First-principles data

With HSE12s, we obtain for the (001) surface plane of MgHf2S4 [C2/m] (11.0 Å film) (remark: doubtful: it includes the strain energy of another functional's geometry) a γ_surf of 1.75 J m-2. Calculations on a neutral H interstitial in UAl3 [Pm-3m] (32-atom cell) with MS-PBEl yield a D(E) averaged from about 0.4 eV below to about 0.4 eV above EF of 1.192 states/eV per atom, a total magnetization of the cell of 0.000 Bohr magnetons and a largest atomic spin magnetic moment of 2.169 Bohr magnetons. With DFT-PBEsol, we obtain for a neutral missing Cu atom (next to 2 Al, 4 Cu and 5 Pt) in Pt4Cu3Al3 [P1] (30-atom cell) a D(E) averaged from about 0.4 eV below to about 0.4 eV above EF of 0.408 states/eV per atom. With hybrid DFT (HSE06), we obtain for the (010) surface plane of Sc3Co2Si4 [C2/m] (7.8 Å film) a theoretical VBM–CBM gap of 0.00 eV.